Computed values

formula, space group, case, experiment, method, result
Nb2W2S5Se3, P1, -, -, r²SCAN+rVV10, a 3.301 Å; b 5.722 Å; cell parameter along the c axis 13.00 Å
4Ha-tantalum(IV) selenide, -, "Sb_Se defect (site 3 of 4), 1/24 substitution", -, r²SCAN+D3(BJ), a 3.453 Å; cell parameter along the c axis 25.51 Å; average of the 3 shortest interatomic distances from the doping site 2.802 Å; per-atom volume change ΔV/V0 -0.123 %
GdAl2Si2, P-3m1, "Ca_Gd defect, 1/6 substitution", -, PBEsol, a 4.171 Å; cell parameter along the c axis 6.607 Å; average of the 6 shortest interatomic distances from the doping site 2.967 Å; per-atom volume change ΔV/V0 0.502 %
Ba3Zn2Sn2, C2/m, "Al_Zn defect, 1/8 substitution", -, r²SCAN, a 12.64 Å; b 5.055 Å; cell parameter along the c axis 8.366 Å; average of the 3 shortest interatomic distances from the doping site 2.765 Å; per-atom volume change ΔV/V0 0.438 %
ZrCuGe2, P4/nmm, "Si substituting for Ge (4-fold site), 1 in 16", -, r²SCAN, a 3.779 Å; cell parameter along the c axis 9.205 Å; average of the 4 shortest interatomic distances from the doping site 2.387 Å; per-atom volume change ΔV/V0 -0.377 %
Nb3Au, P4/mmm, -, -, r²SCAN, a 3.378 Å; cell parameter along the c axis 6.253 Å; crystal density 11.07 g/cc; average nearest-neighbor distance 2.834 Å; minimum nearest-neighbour distance 2.812 Å
Mo5RhAl2, P-4m2, -, -, r²SCAN, a 4.905 Å; cell parameter along the c axis 4.998 Å; crystal density 8.792 g/cc; average nearest-neighbor distance 2.525 Å; average distance from Rh to its 14 nearest neighbors 2.867 Å
In2Ga2AlAs5, I-4m2, -, -, r²SCAN, a 4.127 Å; cell parameter along the c axis 29.30 Å
BeHg3Se2Te2, Pmm2, -, -, r²SCAN, a 4.267 Å; b 4.322 Å; cell parameter along the c axis 12.59 Å
CdZn2O3, I4/mmm, -, -, r²SCAN, a 3.179 Å; cell parameter along the c axis 13.15 Å; crystal density 7.273 g/cc; average nearest-neighbor distance 2.104 Å; minimum nearest-neighbour distance 2.034 Å
Mg2Ir5CuB2, P4/mbm, "Pt_Ir defect (4-fold site), 1/20 substitution", -, r²SCAN, a 9.354 Å; cell parameter along the c axis 2.915 Å; average of the 4 shortest interatomic distances from the doping site 2.282 Å; per-atom volume change ΔV/V0 0.250 %
Lu2TiSiO7, Cm, "N substituting for O (site 3 of 5), 1 in 21", -, r²SCAN, a 6.742 Å; b 9.045 Å; cell parameter along the c axis 4.995 Å; average of the 2 shortest interatomic distances from the doping site 1.806 Å; per-atom volume change ΔV/V0 0.820 %
Cd5ZnS3Te3, Cm, "In_Cd defect (site 2 of 5), 1/15 substitution", -, r²SCAN, a 16.15 Å; b 4.380 Å; cell parameter along the c axis 10.24 Å; average of the 4 shortest interatomic distances from the doping site 2.721 Å; per-atom volume change ΔV/V0 0.988 %
Cu3Au-type TiPt3, -, "Zr_Pt defect, x_Zr = 16.7%", -, r²SCAN, a 3.983 Å; average of the 12 shortest interatomic distances from the doping site 2.816 Å; per-atom volume change ΔV/V0 4.817 %
La2NiGa8, Cmmm, "Si_Ga defect (site 2 of 3), 1/24 substitution", -, PBEsol, a 6.094 Å; b 6.105 Å; cell parameter along the c axis 11.37 Å; average of the 12 shortest interatomic distances from the doping site 3.049 Å; per-atom volume change ΔV/V0 -0.310 %
TiSi (titanium monosilicide), Cmcm, -, TiSi (Pnma): density = 4.21 g/cm³ (X-ray), r²SCAN, a 3.510 Å; b 9.360 Å; cell parameter along the c axis 3.592 Å; crystal density 4.275 g/cc; average nearest-neighbor distance 2.465 Å; minimum nearest-neighbour distance 2.374 Å
LaNiGe3, I4mm, "Al_Ge defect (5-fold site), 1/15 substitution", -, r²SCAN, a 4.400 Å; cell parameter along the c axis 9.708 Å; average nearest-neighbor distance at the doped site 2.382 Å; per-atom volume change ΔV/V0 0.005 %
Cs4Cu2SbBi, Amm2, "Mg substituting for Cu, 1 in 8", -, r²SCAN, a 6.887 Å; b 11.88 Å; cell parameter along the c axis 8.194 Å; average of the 2 shortest interatomic distances from the doping site 2.755 Å; per-atom volume change ΔV/V0 0.735 %
Pd5InSb, P4/mmm, "Zn substituting for Pd (12-fold site), 1 in 20", -, r²SCAN, a 4.073 Å; cell parameter along the c axis 7.308 Å; average of the 12 shortest interatomic distances from the doping site 2.827 Å; per-atom volume change ΔV/V0 0.211 %
La3SeS2, P-3m1, -, -, r²SCAN, a 4.212 Å; cell parameter along the c axis 10.32 Å
WMoS2Te2, P2/m, -, -, HSE06+D3, a 5.736 Å; b 3.310 Å; cell parameter along the c axis 13.34 Å; crystal density 7.854 g/cc; average nearest-neighbor distance 2.494 Å; lattice parameter β (conventional cell) 90.04 degrees
chalcopyrite zinc silicon diphosphide, -, -, "a = 5.398 Å (chalcopyrite, X-ray diffraction), density = 3.393 g/cm³ (chalcopyrite, single crystal, 298 K, X-ray density)", PBEsol, a 5.356 Å; cell parameter along the c axis 10.45 Å; crystal density 3.445 g/cc; average nearest-neighbor distance 2.278 Å; average distance from P to its 4 nearest neighbors 2.301 Å
LaPtAs, P6_3/mmc, "P_As defect, 1/12 substitution", -, r²SCAN, a 4.365 Å; cell parameter along the c axis 16.32 Å; average of the 3 shortest interatomic distances from the doping site 2.415 Å; per-atom volume change ΔV/V0 -0.441 %
Fe2Al3Si, Fd-3m, "In substituting for Fe, 1 in 8", -, r²SCAN, a 10.86 Å; average of the 12 shortest interatomic distances from the doping site 2.704 Å; per-atom volume change ΔV/V0 5.593 %